Computed values

HSE06 gives indium on the phosphorus site near the Al₂O₃/indium-terminated InP(001) interface (7.8 Å into the InP from interface 2, the lower cation-terminated (001) face of InP against Al2O3, at a site bonded to 4 In) (remark: one site in one model; this method missed its lab check) an isotropic 115In hyperfine splitting constant of the atom bearing the most spin density, in the 0 charge state of -133.4 MHz.
HSE06 gives an As vacancy with added F near the interface of Al2O3 on cation-terminated In0.5Ga0.5As(001) (2.0 Å into the In0.5Ga0.5As from interface 1, the upper cation-terminated (001) face of In0.5Ga0.5As against Al2O3) (remark: one site in one model; its depth differs with its charge; this method missed its lab check) an isotropic 115In hyperfine splitting constant of the atom bearing the most spin density, in the +1 charge state of 9654.5 MHz.
HSE06 predicts that P vacancy near the pseudomorphic In₀.₅Ga₀.₅As/InP(001) interface (2.3 Å into the InP from interface 1, site bonded to 4 In) (remark: one site in one model; this method missed its lab check) has an isotropic 115In hyperfine splitting constant of the atom bearing the most spin density, in the +2 charge state of 536.2 MHz.